Calculations on a nearest-neighbor F_{O}–C_{O} pair in o-hafnium dioxide in Pca2₁ (charge +2, spin 1/2, on the O site with 3 Hf at a mean 2.10 Å and the O site with 3 Hf at a mean 2.10 Å, about C1 symmetry, nucleus: Hf with 7 O at 2.04 to 2.21 Å and 1 C at 2.85 Å, 2.85 Å from the atom with the most spin) with r²SCAN on HSE06 geometries (remark: the electron may be partly the host's own) yield a spin density integrated over the atom's Voronoi cell of 0.009 electrons.